DFT results

tetragonal Lu₂VAsS₈ (space group I4̄m2) by r²SCAN (remark: doubtful: the cell and its end members may not have kept one structure) -> mixing energy relative to LuVS$_{4}$ and LuAsS$_{4}$ in the I41/amd structure -1.576 meV/atom